Simulation summary

We ran r2SCAN on AgBeAsO4 (space group I-4) and found that its me* is 0.41 m_e.
When sodium molybdate (space group Fd-3m, cubic) is calculated with r2SCAN, the me* is 7.70 m_e.
We ran r2SCAN on CoHC5O4 (space group C2/m, monoclinic) and found that its me* is 1.50 m_e.
When RbLaPtO3 (space group C2/m) is calculated with r2SCAN, the me* is 0.42 m_e.
We ran r2SCAN+rVV10 on UBr3F (space group C2/m, monoclinic) and found that its me* is 12.00 m_e.
We ran r2SCAN+rVV10 on Zn2HgCs2Se4 (space group C2/m, monoclinic) and found that its me* is 0.33 m_e.
When AgLi5Se3 (space group C2/c, monoclinic) is calculated with r2SCAN, the me* is 0.28 m_e.
We ran r2SCAN+rVV10 on Ca2Br3Cl (space group P-3m1, trigonal) and found that its me* is 1.00 m_e.